Computed values

| crystal | method | remark | TS N···Si distance (bond cleavage) [Å] | absolute value of the transition-state imaginary frequency, frozen slab [cm-1] | q_ads(TS), net Bader charge [e] | ZPE correction to the forward barrier [eV] |
|---|---|---|---|---|---|---|
| the reaction SiFN(CH3)2* → N(CH3)2* + SiF* on Co/Si-terminated CoSi2(110) | rev-vdW-DF2 | - | 2.78 | 66 | -0.56 | -0.06 |
| reaction cyclo[C(CH₃)N(CH₃)SiHN(CH₃)]* → SiHN(C(CH₃)(NCH₃))(CH₃)* on Ni(111) | rev-vdW-DF2 | a lower path, on which other bonds change too, may exist | 2.13 | 174 | 0.17 | -0.02 |